- BN [F-43m], Si on B's site next to interstitial H, charge +1, spin 1/2, about C3v symmetry, nucleus: Si with 1 H at 1.63 Å and 4 N at 1.70 Å, part of the defect, 1.63 Å from the atom with the most spin: r2SCAN on HSE06 geometries (remark: this charge is never the stable one; the isotropic part lacks core polarization) ²⁹Si isotropic hyperfine coupling constant 14.5 MHz, ²⁹Si anisotropic hyperfine parameter b (with A∥ = a + 2b) -8.20 MHz
- OH on clean GaP(110), adsorbed as the whole molecule, 0.80 per square nanometre: r2SCAN+rVV10 shortest O_ads–Ga_surf bond distance 1.80 Å, maximum change in O–H bond length upon adsorption -0.009 Å
- 4H-SiC [P63mc], S-N pair (S_C–N_C), 4H polytype, charge +1, on the C site with 4 Si at 1.88 to 1.90 Å and the C site with 4 Si at 1.89 Å, atom: N with 4 Si at 1.82 to 2.06 Å, part of the defect: DFT-r2SCAN N Bader charge q (ground state) -2.30 e
- isolated slab with 6 metal-atom layers built from bulk P21/c Hf0.5Zr0.5O2 in the (-111) orientation, Hf and Zr in alternate planes, bare, doped with 1 Ce for Hf per 44 Å² cell, dopants in the middle layers: r2SCAN+rVV10 (remark: not checked against measurements) ΔE_sol per Ce, C1 CeO2 → m-HfO2 0.909 eV per Ce, magnitude of the change in the vacuum-level step ΔE_vac due to doping 0.09 eV